Simulation summary

Compound	System	Method	Remark	Result
GaSb (F-43m) with C on 6.25% of the Sb sites (1.1×10²¹ cm⁻³)	periodic array of neutral dopants, at the undoped r2SCAN+rVV10 lattice, no spin-orbit coupling	HSE06 on r²SCAN geometries	not checked against measurements	energy of the L-point electron valley measured from the conduction-band edge, without doping 0.178 eV; change from undoped to doped in the band-edge-referenced energy of the L conduction valley 0.359 eV; Δ-valley energy at 0.81 Γ–X relative to the CBM (undoped) 0.527 eV; doped-minus-undoped energy of the conduction valley at fraction 0.81 along Γ–X, each referenced to its own band edge 0.431 eV
heavily manganese-doped SiGe (F-43m, 1.5×10²¹ dopant atoms/cm³ on 6.25% of the silicon sites)	neutral dopants arranged periodically in an ordered alloy, fixed undoped r2SCAN cell, without spin-orbit interaction	TASK on r²SCAN geometries	not checked against measurements; its carriers are neither clearly free nor bound	energy of the L-point electron valley measured from the conduction-band edge, without doping 0.541 eV